We ran HSE06 on Mg₂NbN₃ (space group C2/c) and found that its computed minimum direct energy gap is 3.02 eV and its computed electronic band gap Eg with SOC included is 2.31 eV. We ran r2SCAN on Hf6ZnSn2 (space group P-62m) and found that its Bader volume averaged over Hf sites is 18.5 Å³, its Bader volume averaged over Zn sites is 21.2 Å³ and its Bader volume averaged over Sn sites is 29.4 Å³.